With N12, we obtain for the (100) surface plane of SnInCu [P4/nmm, tetragonal] (film thickness 11.2 Å) a surface energy of 0.63 J/m2.